{"compound": "BaPdZnP2", "space_group": "I-4m2", "method": "r²SCAN", "density [g/cm³]": 5.95, "cohesive energy [eV/atom]": 3.64, "states at Fermi level [per eV per atom]": 0.519}
{"compound": "NiCoMn2Se4", "space_group": "P1, No. 1", "method": "r²SCAN", "density [g/cm³]": 5.00, "cohesive energy [eV/atom]": 3.83}
{"compound": "TlSbF4", "space_group": "Cmc2_1, No. 36", "method": "r2SCAN+rVV10", "density [g/cm³]": 5.63, "energy above competing phases [meV/atom]": 62, "cohesive energy [eV/atom]": 3.75}
{"compound": "KTiTe2", "space_group": "R3m, No. 160", "method": "r2SCAN+rVV10", "density [g/cm³]": 4.90, "energy above competing phases [meV/atom]": 52, "cohesive energy [eV/atom]": 3.70}
{"compound": "MgFeGe2O6", "space_group": "C2/c, No. 15", "method": "r2SCAN+U", "density [g/cm³]": 4.79, "energy above competing phases [meV/atom]": 9}
{"compound": "Li2BeGeO4", "space_group": "P2_1/c, No. 14", "method": "r2SCAN+rVV10", "density [g/cm³]": 3.51, "energy above competing phases [meV/atom]": 23, "cohesive energy [eV/atom]": 5.21}
{"compound": "AgAc2O4", "space_group": "I4/mmm, No. 139", "method": "r²SCAN", "density [g/cm³]": 8.94, "cohesive energy [eV/atom]": 5.75, "states at Fermi level [per eV per atom]": 0.083}
{"compound": "KPdS2", "space_group": "C2/m, No. 12", "method": "r²SCAN", "density [g/cm³]": 3.71, "energy above competing phases [meV/atom]": 30, "cohesive energy [eV/atom]": 3.52}
{"compound": "MnCl2", "space_group": "P2/m, No. 10", "measured": "MnCl2 (R-3m): density 2.98 g/cm³ (given as specific gravity)", "method": "r2SCAN+U", "density [g/cm³]": 3.04, "energy above competing phases [meV/atom]": 14}
{"compound": "LiYSiO4", "space_group": "Pnma, No. 62", "method": "r²SCAN", "density [g/cm³]": 3.73, "energy above competing phases [meV/atom]": 16, "cohesive energy [eV/atom]": 6.36}
{"compound": "Na2PdCl6", "space_group": "R-3, No. 148", "method": "r2SCAN+rVV10", "density [g/cm³]": 2.95, "cohesive energy [eV/atom]": 2.93}
{"compound": "TlCrF4", "space_group": "C2/c, No. 15", "method": "r2SCAN+U", "density [g/cm³]": 6.30, "energy above competing phases [meV/atom]": -27}
{"compound": "ZrTa8Te", "space_group": "P4/nmm, No. 129", "method": "PBE", "density [g/cm³]": 13.89, "cohesive energy [eV/atom]": 7.46, "states at Fermi level [per eV per atom]": 1.21}
{"compound": "ThFeAl", "space_group": "P-62m, No. 189", "method": "r²SCAN", "density [g/cm³]": 8.73, "cohesive energy [eV/atom]": 4.92, "states at Fermi level [per eV per atom]": 0.608}
{"compound": "CsAs4O6F", "space_group": "P1, No. 1", "method": "rev-vdW-DF2", "density [g/cm³]": 4.06, "energy above competing phases [meV/atom]": 38}
{"compound": "Li2AuBi", "space_group": "Cmcm, No. 63", "method": "r²SCAN", "density [g/cm³]": 8.22, "energy above competing phases [meV/atom]": 33, "cohesive energy [eV/atom]": 2.68, "states at Fermi level [per eV per atom]": 0.04}
{"compound": "Fe2TaIn", "space_group": "Fm-3m, No. 225", "method": "PBEsol", "density [g/cm³]": 12.24, "states at Fermi level [per eV per atom]": 0.15}
{"compound": "PtTaS2", "space_group": "P6_3/mmc, No. 194", "method": "r²SCAN", "density [g/cm³]": 10.51, "energy above competing phases [meV/atom]": 151, "cohesive energy [eV/atom]": 5.72, "states at Fermi level [per eV per atom]": 0.30}
{"compound": "ZnFe2TcO6", "space_group": "R3", "method": "r²SCAN", "density [g/cm³]": 5.92, "energy above competing phases [meV/atom]": 35, "cohesive energy [eV/atom]": 5.05}
{"compound": "Sc4Ti4V3Ir5", "space_group": "P-43m, No. 215", "method": "PBE", "density [g/cm³]": 9.51, "energy above competing phases [meV/atom]": 113, "cohesive energy [eV/atom]": 6.23, "states at Fermi level [per eV per atom]": 0.77}
{"compound": "LiNiPt2O6", "space_group": "C2/m", "method": "r2SCAN+U", "density [g/cm³]": 7.95, "energy above competing phases [meV/atom]": 69}
{"compound": "La3SbO3", "space_group": "C2/m, No. 12", "method": "r2SCAN+rVV10", "density [g/cm³]": 6.34, "energy above competing phases [meV/atom]": -9, "cohesive energy [eV/atom]": 6.55}
{"compound": "Ni3O4(OH)2", "space_group": "P-1, No. 2", "method": "r2SCAN+rVV10", "density [g/cm³]": 4.77, "energy above competing phases [meV/atom]": 49, "cohesive energy [eV/atom]": 4.35, "states at Fermi level [per eV per atom]": 0.21}
{"compound": "K2PtBi2", "space_group": "Cmcm", "method": "r2SCAN+rVV10", "density [g/cm³]": 6.94, "cohesive energy [eV/atom]": 3.03}
{"compound": "Cr2O4(OH)·H2O", "space_group": "P1, No. 1", "method": "r²SCAN", "density [g/cm³]": 2.90, "cohesive energy [eV/atom]": 4.41}
{"compound": "K4BeTe3O12", "space_group": "R-3m, No. 166", "method": "r²SCAN", "density [g/cm³]": 4.47, "cohesive energy [eV/atom]": 3.86}
{"compound": "CeNi5", "space_group": "P6/mmm, No. 191", "measured": "density 8.75 g/cm³ (CaCu5 type, X-ray density from lattice constants)", "method": "r²SCAN", "density [g/cm³]": 8.96, "energy above competing phases [meV/atom]": -49, "cohesive energy [eV/atom]": 4.84, "states at Fermi level [per eV per atom]": 0.83}
{"compound": "LaBiMn2O6", "space_group": "Cc, No. 9", "method": "r2SCAN+U", "density [g/cm³]": 7.58, "energy above competing phases [meV/atom]": 24, "states at Fermi level [per eV per atom]": 0.05}
{"compound": "Cs2RbHfF7", "space_group": "P4/mbm, No. 127", "method": "r²SCAN", "density [g/cm³]": 4.78, "energy above competing phases [meV/atom]": 36, "cohesive energy [eV/atom]": 4.86}
{"compound": "FeCl3", "space_group": "R-3, No. 148", "measured": "density 2.898 g/cm³ (298 K), cohesive energy 1180.8 kJ/mol (298.15 K, atomisation enthalpy at 298 K)", "method": "PBE", "density [g/cm³]": 2.43, "energy above competing phases [meV/atom]": -124, "cohesive energy [eV/atom]": 3.07}
{"compound": "Li2BaGe", "space_group": "Pmmn, No. 59", "method": "r2SCAN+rVV10", "density [g/cm³]": 3.76, "energy above competing phases [meV/atom]": -19, "cohesive energy [eV/atom]": 2.86, "states at Fermi level [per eV per atom]": 0.08}
{"compound": "Ca2(CO3)F2", "space_group": "Ama2, No. 40", "measured": "Ca2(CO3)F2 (brenkite, Pbcn): density 3.1 g/cm³ (specific gravity)", "method": "PBE", "density [g/cm³]": 2.80, "energy above competing phases [meV/atom]": 47, "cohesive energy [eV/atom]": 5.77}